Calculated properties

| Formula | Symmetry | Theory | Remark | Net moment [μB per atom] |
|---|---|---|---|---|
| bismuth orthoborate | #62 | r2SCAN meta-GGA | - | 0.0 |
| yttrium oxytungstate | #113 | r2SCAN meta-GGA | - | 0.0 |
| Ca3(CN2)S2 | C2/m | r2SCAN meta-GGA | - | 0.0 |
| ScSn₂ | #141 | r2SCAN meta-GGA | - | 0.0 |
| lead dioxide | #62 | r2SCAN meta-GGA | - | 0.0 |
| AcPt2Si | Cmcm | r2SCAN meta-GGA | - | 0.0 |
| FeSi₅₃ | #216 | r2SCAN meta-GGA | - | 0.0 |
| lutetium oxychloride | #129 | r2SCAN+rVV10 | - | 0.0 |
| BaHo₃Ir₃ | #129 | r2SCAN meta-GGA | 4f moments left out; the magnetic order is undecided | 0.0 |
| UIn₅ | #65 | r2SCAN meta-GGA | - | 0.0 |
| NpAu₂ | #191 | r2SCAN meta-GGA | - | 0.0 |
| Er₂ScNi₂ | #148 | r2SCAN meta-GGA | 4f moments left out | 0.0 |
| NaBaPtSb | #216 | r2SCAN meta-GGA | - | 0.0 |
| LiLaGe | #62 | r2SCAN meta-GGA | - | 0.0 |
| defect chalcopyrite zinc gallium telluride | #82 | r2SCAN meta-GGA | - | 0.0 |
| K₃Cu₄Se₄ | #10 | DFT (PBE) | - | 0.0 |
| LaIr₂P₂ | #129 | r2SCAN meta-GGA | - | 0.0 |
| LaHoAl₄ | #216 | r2SCAN meta-GGA | 4f moments left out | 0.0 |
| KAu₃Sn₃ | #59 | r2SCAN meta-GGA | - | 0.0 |
| TiPd | P4/mmm | r2SCAN+rVV10 | - | 0.0 |
| CeIr₂B₂ | #70 | r2SCAN meta-GGA | the magnetic order is undecided | 0.2 |
| TiVTc2 | Fm-3m | r2SCAN+rVV10 | - | 0.0 |
| TaSe2Cl2 | P-1 | r2SCAN+rVV10 | - | 0.0 |
| YNiC₂ | #38 | r2SCAN meta-GGA | - | 0.0 |